crystal & space group & system & theory & median mean free path of heat carriers [nm] & median group velocity v$_{g}$ of the heat carriers [km s⁻¹] & τ$_{median}$ of heat-conducting phonons [ps] \\
\hline
FeSe2 & Pa-3 & at 300 K & r²SCAN & 36 & 3.0 & 12 \\
MgIn$_{2}$Te$_{4}$ & R$\bar{3}$m & at 300 K & r²SCAN+rVV10 & 40 & 1.5 & 23 \\
ordered Ba$_{0.5}$Ca$_{0.5}$MgGe & P$\bar{3}$m1 & at 300 K & r²SCAN & 11 & 2.4 & 4.6 \\
AgGeSbO5 & C2/c & at 600 K & r²SCAN & 2.3 & 2.0 & 1.1 \\